Simulation summary

At the r²SCAN+rVV10 level, amine-functionalized monoclinic HfO2(001) with 3.8 NH2/nm² and 3.8 OH/nm², both in bridging sites, after HF adsorption at 7.6 molecules/nm² (A = 1.05 nm² per surface cell) (remark: a rebuilt layer, which a real surface needn't reach; the starting surface has a lower form) shows a number of broken back bonds per cell of 8.

According to r²SCAN+rVV10, HBr-dosed m-ZrO2(-111), initially clean, at an uptake of 1.5 HBr nm⁻² (A = 1.33 nm² per surface cell) has a number of broken back bonds per cell of 0.0.

According to r²SCAN+rVV10, AlN(10-10), with one NH2 on each top Al and one H on each top N, after adsorbing 4.3 HCl per nm² (A = 0.93 nm² per surface cell) has a number of broken back bonds per cell of 0.0.

At the r²SCAN+rVV10 level, initially bare α-quartz SiO2(0001), closed by siloxane bridges, after adsorbing 7.0 HF per nm² (1.44 nm² cell) (remark: a rebuilt layer, which a real surface needn't reach) shows a number of broken back bonds per cell of 24.

According to r²SCAN+rVV10, Si(111):H (one H per top Si atom) after 7.8 nm⁻² of the H is displaced by Br (A = 1.15 nm² per surface cell) has a number of broken back bonds per cell of 0.0.

At the r²SCAN+rVV10 level, the surface obtained by adsorbing 6.8 HCl per nm² on the bare (111) face of bixbyite-structured In2O3 (A = 1.78 nm² per surface cell) (remark: a rebuilt layer, which a real surface needn't reach) shows a number of broken back bonds per cell of 10.

According to r²SCAN+rVV10, O adsorbed on clean Cu(110), coverage 1.4 nm⁻² (A = 0.72 nm² per surface cell) has a number of broken back bonds per cell of 0.0.

According to r²SCAN+rVV10, anatase TiO2(101), initially without adsorbates, modified by swapping 2.6 O per square nanometre for 2 Br apiece (A = 1.16 nm² per surface cell) has a number of broken back bonds per cell of 0.0.

According to r²SCAN+rVV10, initially clean a-InGaZnO4 after O → 2 Cl exchange at 7.7 O sites per nm² (A = 1.16 nm² per surface cell) (remark: a rebuilt layer, which a real surface needn't reach; one patch of a glass that a learned potential made) has a number of broken back bonds per cell of 3.

According to r²SCAN+rVV10, RuAl(110) slab, initially bare, with H surface coverage of 8.0 atoms per square nanometre (A = 1.00 nm² per surface cell) (remark: r2SCAN+rVV10's magnetism here may be an artefact) has a number of broken back bonds per cell of 0.0.

According to r²SCAN+rVV10, S adsorbed on clean Mo(100), coverage 15.2 nm⁻² (A = 0.79 nm² per surface cell) (remark: a rebuilt layer, which a real surface needn't reach; r2SCAN+rVV10's magnetism here may be an artefact) has a number of broken back bonds per cell of 10.

According to r²SCAN+rVV10, β-Si3N4(0001) (6.0 OH/nm², 6.0 NH/nm²) after Cl substitution of 6.0 OH/nm² (A = 1.50 nm² per surface cell) (remark: the starting surface has a lower form) has a number of broken back bonds per cell of 0.0.

According to r²SCAN+rVV10, Cl adsorbed on clean Al(110), coverage 6.7 nm⁻² (A = 0.90 nm² per surface cell) has a number of broken back bonds per cell of 0.0.

According to r²SCAN+rVV10, NiAl(110) slab, initially bare, with N surface coverage of 8.7 atoms per square nanometre (A = 0.92 nm² per surface cell) (remark: a rebuilt layer, which a real surface needn't reach; r2SCAN+rVV10's magnetism here may be an artefact; this coverage is unstable against its neighbours, or a lower structure was missed) has a number of broken back bonds per cell of 21.

According to r²SCAN+rVV10, the clean p(2×2)-reconstructed Ge(100) surface with asymmetric (buckled) dimers after uptake of 1.6 N atoms/nm² (A = 1.28 nm² per surface cell) (remark: a rebuilt layer, which a real surface needn't reach) has a number of broken back bonds per cell of 3.

At the r²SCAN+rVV10 level, the (0001) surface of GaN, three quarters of its topmost gallium atoms capped by NH2 and the remainder by NH3, after exchanging 5.7 NH2 per square nanometer for fluorine (A = 1.05 nm² per surface cell) (remark: the polar slab has an unscreened field) shows a number of broken back bonds per cell of 0.0.